vdW-DF-C09 predicts that the (110) surface of PtCoGeSi (space group P4mm) (9.3 Å film) has an E$_{vac}$ − E$_F$ of 4.97 eV.
DFT (LDA) gives HfZr7C2N6 (space group Pm) (remark: doubtful: it includes the strain energy of another functional's geometry) a formation energy from the elements of -2.07 eV per atom.
r²SCAN+D3(BJ) gives a neutral Al-on-Ga antisite in monoclinic GaAlO3 (space group C2/m) (30-atom cell, from the pure elements) an energy of formation of -3.02 eV.
DFT-PBEsol predicts that the (11-20) surface of L11 PtAg (space group R-3m) (8.3 Å film) has an average distance from each atom to its closest neighbor of 2.692 Å, a vertical distance between the film's topmost and bottommost nuclei of 7.106 Å and a minimum interatomic distance of 2.603 Å.